Task: estimate the r2SCAN meta-GGA result for Sn₂HgHf₉ [P4/mmm] (substrate: MgO(001)).
Answer: misfit strain for the best simple lattice match to MgO(001) 4.5 %, epitaxial strain on MgO(001) at the optimal symmetry-conserving lattice match 4.5 %, misfit strain for the best simple symmetry-preserving match to MgO(001) 4.5 %, area of the smallest interface cell matching the MgO(001) substrate to within 2% 80 Å² and strain energy on MgO(001) 35.5 meV per atom